Computed values

Task: estimate the DFT-PBEsol result for rutile stannic oxide [P42/mnm, no. 136].
Answer: min. optical phonon freq. at Γ (imag. as negative) 103.7 cm^-1

Task: estimate the PET-OMat-S (machine-learned potential) result for CaCuPtSi2 [I-4m2, no. 119].
Answer: min. optical phonon freq. at Γ (imag. as negative) 97.59 cm^-1

Task: estimate the PET-MAD-S 1.6 (machine-learned potential) result for InSTeY [R3m, no. 160].
Answer: min. optical phonon freq. at Γ (imag. as negative) 57.35 cm^-1, direction-averaged lattice contribution to the thermal conductivity at 300 K 1.501 W m⁻¹ K⁻¹, lattice thermal conductivity perpendicular to the c axis at 300 K 1.791 W m⁻¹ K⁻¹, lattice thermal conductivity in the c direction at 300 K 0.920 W m⁻¹ K⁻¹ and mean phonon thermal conductivity κ_ph at 300 K, excluding phonon-isotope scattering 1.510 W m⁻¹ K⁻¹

Task: estimate the DFT-PBEsol result for MoO12Y6 [R-3, no. 148] (+1.5% shear strain between [11-20] and [1-100]).
Answer: min. optical phonon freq. at Γ (imag. as negative) 106.6 cm^-1, mean high-frequency relative permittivity 4.917 and directionally averaged long-wavelength refractive index 2.217

Q: What does DFT (r2SCAN) give for KRhSe2 [R3m, no. 160]?
A: The min. optical phonon freq. at Γ (imag. as negative) is 102.0 cm^-1, the direction-averaged lattice contribution to the thermal conductivity at 300 K is 6.298 W m⁻¹ K⁻¹, the lattice thermal conductivity perpendicular to the c axis at 300 K is 8.228 W m⁻¹ K⁻¹, the lattice thermal conductivity in the c direction at 300 K is 2.437 W m⁻¹ K⁻¹ and the mean phonon thermal conductivity κ_ph at 300 K, excluding phonon-isotope scattering is 6.442 W m⁻¹ K⁻¹.

Q: What does PBE0 give for BCuSSe [Cc, no. 9]?
A: The min. optical phonon freq. at Γ (imag. as negative) is 85.44 cm^-1.

Task: estimate the DFT (LDA) result for GeH6K2 [Fm-3m, no. 225] (on the lattice of K2SiH6).
Answer: min. optical phonon freq. at Γ (imag. as negative) 151.7 cm^-1

Task: estimate the DFT (r2SCAN) result for Al2Ba2GeSiZn4 [Amm2, no. 38] (-1.5% uniaxial strain along [001]).
Answer: min. optical phonon freq. at Γ (imag. as negative) 54.08 cm^-1

Q: What does DFT (r2SCAN) give for Cd2MgS3 [P-3m1, no. 164] (+1.5% biaxial strain in the (0001) plane)?
A: The min. optical phonon freq. at Γ (imag. as negative) is 76.04 cm^-1, the mean high-frequency relative permittivity is 6.674 and the directionally averaged long-wavelength refractive index is 2.583.

Task: estimate the DFT-PBEsol result for Ga2AsSb [Cm] (+3% uniaxial strain along [100]).
Answer: min. optical phonon freq. at Γ (imag. as negative) 47.53 cm^-1

Task: estimate the HSEsol result for Ir2CuAl [Fm-3m].
Answer: min. optical phonon freq. at Γ (imag. as negative) 142.8 cm^-1

Task: estimate the hybrid DFT (HSE06) result for AsGaNa [C2/m, no. 12] (at 3 GPa).
Answer: min. optical phonon freq. at Γ (imag. as negative) 83.22 cm^-1

Q: What does DFT (LDA) give for ClITl2 [Amm2, no. 38] (-1% biaxial strain in the (001) plane)?
A: The min. optical phonon freq. at Γ (imag. as negative) is 23.93 cm^-1.

Q: What does DFT-PBEsol give for Cd3Se2Te [I-4m2, no. 119]?
A: The min. optical phonon freq. at Γ (imag. as negative) is 36.16 cm^-1, the direction-averaged lattice contribution to the thermal conductivity at 300 K is 4.420 W m⁻¹ K⁻¹, the lattice thermal conductivity perpendicular to the c axis at 300 K is 4.788 W m⁻¹ K⁻¹ and the mean phonon thermal conductivity κ_ph at 300 K, excluding phonon-isotope scattering is 4.482 W m⁻¹ K⁻¹.

Task: estimate the DFT-PBEsol result for AsCa4Sb [P4/mmm, no. 123].
Answer: min. optical phonon freq. at Γ (imag. as negative) 96.11 cm^-1, basal-plane ρ_e-ph at 300 K 21.77 μΩ-cm, phonon resistivity ρ_ph parallel to c at T = 300 K 21.52 μΩ-cm, λ_ep 0.162 and mean free path of electrons at 300 K 12.30 nm

Task: estimate the DFT-PBEsol result for Nb2C (niobium subcarbide) [P-3m1, no. 164] (+0.8% biaxial strain in the (10-10) plane).
Answer: min. optical phonon freq. at Γ (imag. as negative) 157.7 cm^-1

Q: What does DFT (LDA) give for SeSn2 [Cmcm, no. 63] (at 2 GPa)?
A: The min. optical phonon freq. at Γ (imag. as negative) is -33.72 cm^-1.

Q: What does PET-OMat-S (machine-learned potential) give for InGa3As3P [Pm]?
A: The min. optical phonon freq. at Γ (imag. as negative) is 48.99 cm^-1.

Task: estimate the GFN1-xTB (tight binding) result for Be4CdTe5 [I-4m2, no. 119] (+0.8% uniaxial strain along [001]).
Answer: min. optical phonon freq. at Γ (imag. as negative) 47.34 cm^-1

Task: estimate the PET-OMat-S (machine-learned potential) result for GaInS2 [R3m].
Answer: min. optical phonon freq. at Γ (imag. as negative) 49.09 cm^-1

Task: estimate the DFT (r2SCAN) result for C3NbSiW [P3m1, no. 156] (+0.8% biaxial strain in the (10-10) plane).
Answer: min. optical phonon freq. at Γ (imag. as negative) 90.03 cm^-1

Task: estimate the DFT (r2SCAN) result for AgGaSe3Zn [Cm, no. 8].
Answer: min. optical phonon freq. at Γ (imag. as negative) 35.03 cm^-1, direction-averaged lattice contribution to the thermal conductivity at 300 K 2.486 W m⁻¹ K⁻¹ and mean phonon thermal conductivity κ_ph at 300 K, excluding phonon-isotope scattering 2.508 W m⁻¹ K⁻¹

Task: estimate the rVV10 result for As2Se3 [P-3m1].
Answer: min. optical phonon freq. at Γ (imag. as negative) 32.37 cm^-1

Q: What does HISS+SOC give for wurtzite cadmium(II) sulfide?
A: The min. optical phonon freq. at Γ (imag. as negative) is 47.30 cm^-1.